First-principles data

## Sr2CaI6, S substituting for I (next to 2 Ca and 1 Sr) in a sheet, 1 in 18
r²SCAN results
electron affinity (EA): 5.47 eV

## YNi4Al [Cmmm, No. 65], neutral Al_Y, supercell size: 36 atoms
SOGGA results
density of states within about 0.4 eV of the Fermi energy: 0.727 states/eV per atom

## LaSnSe [P4/nmm, No. 129], neutral Sn_La, supercell size: 24 atoms
HSEsol results
density of states within about 0.4 eV of the Fermi energy: 0.346 states/eV per atom

## Ba2Ag4Bi3Sb [C222, No. 21], Ge_Bi (5-fold site), 1 of 9 replaced
HSE06 results
substitution energy: 0.65 eV

## Co3Pt2Al [P4/mmm, No. 123]
MACE-MPA-0 (machine-learned potential) results
bulk modulus: 201 GPa

## SrAu2Al2, (100) surface slab, ca. 9 Å thick, in the ordered crystal's own setting, outermost Al sites occupied by In
PBEsol results
mean NN distance: 2.729 angstrom
z_max − z_min of the atomic positions: 7.283 angstrom
nearest-neighbour separation between a substitutional atom and the host film: 2.728 angstrom

## V2In [I4/mmm], (110) surface, 8.9 Å film
optB88-vdW results
density of states within about 0.2 eV of the Fermi energy: 1.115 states/eV per atom

## Pd3C [P6_322, No. 182]
HSE06 results
remark: doubtful: it includes the strain energy of another functional's geometry
formation energy: 0.09 eV per atom

## NbMnRuGa [F-43m, No. 216]
PBEsol+DMFT results
maximum PM-phase persistent d-shell moment: 1.210 μ_B
maximum equal-time d-shell moment: 2.244 μ_B
quasiparticle mass enhancement: 1.942

## BiSb3Se4Te2, 2D sheet
r²SCAN results
electron affinity (EA): 4.70 eV

## GdTaO4 [P2/c], W substituting for Gd, 1 in 4
HSE03 results
calculated largest energy gap near the Fermi level: 3.367 eV
calculated energy separation between the highest filled and lowest empty states: 1.753 eV
net spin magnetic moment per cell: 24 μ_B
maximum atom-resolved spin moment: 6.925 μ_B

## Sn2Ge3Si7 [Pm], P substituting for Ge (site 2 of 3), 1 in 6
BEEF-vdW results
remark: doubtful: it includes the strain energy of another functional's geometry
substitution energy: 0.56 eV

## ScSeCl, neutral V_Sc in a sheet, supercell size: 36 atoms
LDA results
net spin magnetic moment per cell: 1 μ_B
maximum atom-resolved spin moment: 0.584 μ_B

## BaZnOS [Pca21], (100) surface, 12.5 Å film
PBEsol results
electron affinity (EA): 2.39 eV

## La7YCo3 [P3, No. 143], neutral V_La (site 2 of 3), supercell size: 33 atoms
PBEsol results
density of states within about 0.4 eV of the Fermi energy: 1.159 states/eV per atom

## rock-salt InAs(110) surface [Fm-3m, No. 225], 4.0 Å thick film
r²SCAN results
mean NN distance: 2.620 angstrom
height difference between the highest and lowest nuclei in the film: 2.392 angstrom
smallest interatomic separation: 2.620 angstrom